Computed values

1. CsNb(PO4)2 (C2/m), (101) surface, ending in O over O and 2 O, from the bulk band edges: r²SCAN ionisation energy 7.94 eV
2. Ag$_{2}$AlBS$_{4}$ (I$\bar{4}$, tetragonal), neutral Ag vacancy, 2c site (0, 0.5, 0.25), under Ag-rich conditions: r²SCAN ΔE$_{f}$ without atomic relaxation 1.10 eV